Pt3NiRh3 (space group Cmcm) by DFT-PBEsol => density of states within about 0.4 eV of the Fermi energy 1.507 states/eV per atom, near-E_F spin polarization -6.73 %, highest spin magnetic moment among all atomic sites 0.619 Bohr magnetons, energy relative to the composition-weighted average of Rh3Ni4 and Rh3Pt4 in their I4/mmm forms -25.80 meV per atom
WZnF6 (space group R-3), neutral Zn vacancy (VZn), 32-atom simulation cell by DFT-PBEsol => density of states within about 0.4 eV of the Fermi energy 0.939 states/eV per atom
Al3FeSc4 (space group P4/mmm) by DFT-r2SCAN => density of states within about 0.4 eV of the Fermi energy 0.360 states/eV per atom
AuCaBa2 (space group P4mm), Sr replacing Ba (SrBa) (9-fold site), 1 in every 16 substituted by DFT-HSE06 => density of states within about 0.4 eV of the Fermi energy 0.837 states/eV per atom
TaC (space group P-62m) by OFR2 => density of states within about 0.4 eV of the Fermi energy 0.562 states/eV per atom
VTa4B6 (space group P2/m) by OFR2 => density of states within about 0.4 eV of the Fermi energy 0.303 states/eV per atom
Pt2IrMn (space group P4/mmm), Cu replacing Ir (CuIr), 1 in every 8 substituted by HISS => density of states within about 0.4 eV of the Fermi energy 0.468 states/eV per atom, near-E_F spin polarization 0.86 %, net spin magnetisation per cell 1.258 Bohr magnetons, highest spin magnetic moment among all atomic sites 4.429 Bohr magnetons
Rh4YB4 (space group P42/nmc), Al replacing B (AlB), 1 in every 16 substituted by rev-vdW-DF2 => density of states within about 0.4 eV of the Fermi energy 0.406 states/eV per atom
AgAu9Mg2 (space group P4/mmm) by DFT-r2SCAN => density of states within about 0.4 eV of the Fermi energy 0.281 states/eV per atom
SnLa3Sb2 (space group Immm), neutral Sn-on-Sb antisite defect (SnSb), 30-atom simulation cell by DFT-r2SCAN => density of states within about 0.4 eV of the Fermi energy 0.631 states/eV per atom
Zr2TiPt9 (space group P-3m1) by DFT-PBEsol => density of states within about 0.4 eV of the Fermi energy 0.463 states/eV per atom, energy relative to the composition-weighted average of TiPt3 and ZrPt3 in their Pm-3m forms 8.402 meV per atom
Al4Ga2N3As3 (space group P3m1), Se replacing As (SeAs) (next to 1 Al and 3 Ga), 1 in every 9 substituted by HSE12s => density of states within about 0.4 eV of the Fermi energy 0.095 states/eV per atom
NbTaY5O12 (space group C2) by DFT-PBEsol => density of states within about 0.4 eV of the Fermi energy 0.073 states/eV per atom, energy relative to the composition-weighted average of Y5Nb2O12 and Y5Ta2O12 in their C2/m forms -1.598 meV per atom
ZrMg14Ca (space group P4/mmm) by r2SCAN-L => density of states within about 0.4 eV of the Fermi energy 0.578 states/eV per atom
CoPt3 (space group Pm-3m), Ni substituting for Co, 1 in 8 by HISS => density of states within about 0.4 eV of the Fermi energy 0.484 states/eV per atom, near-E_F spin polarization -2.19 %, highest spin magnetic moment among all atomic sites 2.507 Bohr magnetons
MgScZr2C (space group P4/mmm), Si substituting for C, 1 in 6 by BEEF-vdW => density of states within about 0.4 eV of the Fermi energy 0.781 states/eV per atom